PBEsol gives SrMo₂Si₂C (space group P4/mmm, no. 123) (applied [100]–[001] shear of +1.2%) an average DOS within approximately ±0.2 eV of the Fermi level of 0.474 states/eV per atom, an energy relative to the unstrained structure of 0.646 meV atom⁻¹ and a stress in shear of 1.068 GPa.

rev-vdW-DF2 predicts that MoRu₅ (space group P6̄2m, no. 189) has an average DOS within approximately ±0.2 eV of the Fermi level of 0.801 states/eV per atom.

r2SCAN+rVV10 gives TaVCSe₂ (space group P3m1, no. 156) (same cell size and shape as TaNbCSe₂) an average DOS within approximately ±0.2 eV of the Fermi level of 0.278 states/eV per atom.

r2SCAN gives ordered Hf₀.₇₅Zr₀.₂₅N (space group Pmm2, no. 25) an average DOS within approximately ±0.2 eV of the Fermi level of 0.259 states/eV per atom.

LDA predicts that SrCaCd₂Sn₂ (space group P3m1, no. 156) has an average DOS within approximately ±0.2 eV of the Fermi level of 0.121 states/eV per atom.

r2SCAN+rVV10 gives MgZrCo₄ (space group F4̄3m, no. 216) an average DOS within approximately ±0.2 eV of the Fermi level of 1.099 states/eV per atom, a spin polarisation of the electronic states near the Fermi level of -52.84 % and a largest atomic spin magnetic moment of 1.605 μ_B.

PBEsol gives Y₂NiZnSi₂ (space group Pmm2, no. 25) (under an applied pressure of 7.5 GPa) (remark: doubtful: it relaxed to a cell whose proportions differ from the given one's by over 8%) an average DOS within approximately ±0.2 eV of the Fermi level of 0.497 states/eV per atom.

r2SCAN gives MoPt₂Zn (space group P4/mmm, no. 123) (same cell size and shape as MoRh₂Zn) an average DOS within approximately ±0.2 eV of the Fermi level of 0.590 states/eV per atom and a mean Fermi velocity ⟨v_F⟩ of 4.270 10⁵ m/s.

GAM predicts that HfTe (space group P6̄m2, no. 187) (remark: doubtful: it relaxed to a cell whose proportions differ from the given one's by over 8%) has an average DOS within approximately ±0.2 eV of the Fermi level of 0.142 states/eV per atom.

HSEsol gives Y₂TiIn₂ (space group Immm, no. 71) an average DOS within approximately ±0.2 eV of the Fermi level of 0.301 states/eV per atom, a spin polarisation of the electronic states near the Fermi level of 16.96 % and a largest atomic spin magnetic moment of 1.444 μ_B.

r2SCAN+rVV10 gives Y₂Mn₂CoCuGe₄ (space group C222, no. 21) an average DOS within approximately ±0.2 eV of the Fermi level of 0.373 states/eV per atom and a largest atomic spin magnetic moment of 3.534 μ_B.

r2SCAN predicts that PtSi (space group P4/nmm) has an average DOS within approximately ±0.2 eV of the Fermi level of 0.128 states/eV per atom, a Voigt–Reuss–Hill shear modulus of 86.95 GPa, a Young's modulus E in the Hill approximation of 227.1 GPa, a c11 of 250.7 GPa, a c12 of 157.9 GPa and a c13 of 133.6 GPa.

PBEsol gives Mo2CuAl (space group P4/mmm) (on the lattice of Ti2CuAl) an average DOS within approximately ±0.2 eV of the Fermi level of 0.534 states/eV per atom, a mean Fermi velocity ⟨v_F⟩ of 4.970 10⁵ m/s, a free-carrier plasma energy averaged over all directions of 5.686 eV, an unscreened plasma energy in the basal plane of 6.300 eV, an intraband plasma frequency ω_p (E ∥ c) of 4.199 eV and a ρ_0λ averaged over transport directions of 9.604 10⁻¹⁶ Ω m².

PBEsol+SOC gives MgScAu2 (space group P63/mmc) an average DOS within approximately ±0.2 eV of the Fermi level of 0.642 states/eV per atom.

LDA predicts that HfTaC2 (space group R-3m) has an average DOS within approximately ±0.2 eV of the Fermi level of 0.274 states/eV per atom and a mean Fermi velocity ⟨v_F⟩ of 7.471 10⁵ m/s.

GAM gives TiTaCu (space group P4/nmm, no. 129) an average DOS within approximately ±0.2 eV of the Fermi level of 1.026 states/eV per atom.